Simulation summary

| Crystal | Symmetry | System | Theory | Remark | Average electron effective mass [m_0] |
|---|---|---|---|---|---|
| VSrSbO6 | Cm, no. 8 | - | AK13 | doubtful | 6.88 |
| Mn2PbCl6 | P-31m, no. 162 | - | HSE12s | doubtful | 0.79 |
| HgPtCs2Br6 | I4/mmm, no. 139 | - | r2SCAN meta-GGA | - | 0.31 |
| Mg2BrI3 | Pm | sheet, 3 layers | TASK | - | 0.42 |
| RbNaPtC6N6 | P312 | - | DFT (PBEsol) | - | 2.63 |
| SnZrSe4 | P2_1/m, no. 11 | free-standing 2D crystal, 2-layer-thick film | r²SCAN+D3(BJ) | - | 0.66 |
| InYSe2 | R3m, no. 160 | - | DFT-LDA | - | 0.43 |
| In4TeSe2S | P2/m, no. 10 | - | rev-vdW-DF2 | doubtful: the gap is so narrow that the bands may be inverted | 0.06 |